{"formula": "C3GeSi3Sn", "sg": "P3m1", "case": "Al replacing Ge (AlGe), sublattice concentration 1/4", "xc": "PET-OMat-S (machine-learned potential)", "ΔE_sub [eV]": -0.2}
{"formula": "AuPt", "sg": "P4/mmm", "xc": "CHGNet 0.3.0 (machine-learned potential)", "Debye temperature derived from elastic moduli [K]": 155.0}
{"formula": "C6Si5Sn", "sg": "P3m1", "case": "B replacing C (BC) (site 2 of 6), sublattice concentration 1/24", "xc": "PBEsol", "unit-cell edge length a [Å]": 3.163, "c-axis length [Å]": 15.66, "average distance from the impurity site to the 4 nearest atoms [Å]": 1.958, "ΔV/V (per-atom volumes) [%]": 0.839}
{"formula": "BrCl2Na3(110)", "sg": "I4/mmm", "case": "11.4 Å thick layer", "xc": "r2SCAN+D3(BJ)", "remark": "doubtful: it includes the strain energy of another functional's geometry", "E_surf [J/m²]": 0.3}
{"formula": "LaNO4", "sg": "I41/amd", "xc": "MACE-MPA-0 (machine-learned potential)", "formation energy [eV/atom]": -1.6}
{"formula": "HfTiV2O8", "sg": "P1", "xc": "MACE-MPA-0 (machine-learned potential)", "bulk elastic modulus [GPa]": 164}
{"formula": "PtAuSn8", "sg": "C222", "case": "(010) surface, 17.6 Å film", "xc": "r2SCAN", "electron work function [eV]": 4.1}
{"formula": "cristobalite-type AlO4P(100)", "sg": "I-4", "case": "5.1 Å thick layer", "xc": "PBE", "E_surf [J/m²]": 0.5}